Experiment gives BeCl2 (Ibam) a formation enthalpy of -494 kJ/mol (SiS2 type). alpha-BeCl$_2$ was studied in BLYP (remark: it relaxed far from the starting structure), where its ΔE$_f$ equals -1.58 eV/atom.
Within r2SCANh, rock-salt HfC (Fm$\bar{3}$m) is found to have a volume per atom of 12.5 Å3/atom.
Experiment gives Mn2Sb (P4/nmm) a formation enthalpy of -7.8 kcal/mol (298 K). Within BEEF-vdW, with its ensemble's spread, tetragonal Mn$_2$Sb is found to have a ΔE$_f$ of -0.01 eV/atom.
As measured, BiI3 (R-3) has a band gap of 1.7 eV (direct). rhombohedral BiI$_3$ (geometry optimized at the r²SCAN+rVV10 level) was studied in evGW0, where its calculated E$_{gap}$ equals 3.73 eV.